First-principles data

LDA predicts that CsCl-type PdCa has a density of electronic states g(E) within roughly 0.2 eV on either side of the Fermi level of 0.392 states/eV per atom.
r2SCAN+SOC gives AlTlZnSeTe3 [P1, no. 1] a direction-averaged hole mass mh (harmonic mean) of 0.192 m_0.
r2SCAN predicts that Al3B2As5 [R3m] (+2.4% biaxial strain in the (10-10) plane, other dimensions held) (remark: without LO-TO splitting) has a highest phonon wavenumber at q = 0 (without LO–TO splitting) of 631 cm⁻¹.
TASK predicts that CrIr3 [Pm-3m] (remark: doubtful) has a net magnetic moment μ of 0.37 μ_B/atom.
PBEsol predicts that AcKSeTe [R3m, no. 160] has a lowest zone-centre optic mode frequency (negative when imaginary) of 80.35 cm⁻¹, an average ε∞ of 5.626, a long-wavelength index of refraction (isotropic average) of 2.372 and an optical birefringence (extraordinary minus ordinary) of -0.335.
rVV10 gives NbBrCl [P3m1, no. 156] (remark: doubtful: the cells may be in different spin or electronic states, so their differences needn't come from the stated change) a lowest zone-centre optic mode frequency (negative when imaginary) of 148.9 cm⁻¹.
LDA (VWN) gives Ag2Pt3Pd3 [P2/m, no. 10] (remark: doubtful: it includes the strain energy of another functional's geometry) an excess enthalpy over a mechanical mixture of R-3m Pt3Ag and R-3m Pd3Ag of -19.88 meV atom⁻¹.
rVV10 predicts that TeOBr2 [Pca2_1, no. 29] has a ρ_calc of 4.928 g cm⁻³, an average nearest-neighbor distance of 2.283 angstrom, a unit-cell edge length a of 7.423 angstrom, a lattice constant b of 9.343 angstrom, a lattice parameter c of 5.896 angstrom and a mean distance between the Br site and its first-shell neighbors of 2.652 angstrom.
rVV10 gives SnBi2Te4 [R-3m] a calculated bandgap energy of 0.36 eV.
HSE06 gives ordered Cd0.2Hg0.6Zn0.2Te [R3m, no. 160] a calculated bandgap energy of 0.41 eV.
HSE06 predicts that HfZr3Ti2N6 [P-3m1] has an atomic volume of 11.0 A^3/atom.
MS2 gives SnPb3STe3 [R3m, no. 160] a me* of 0.14 m_0.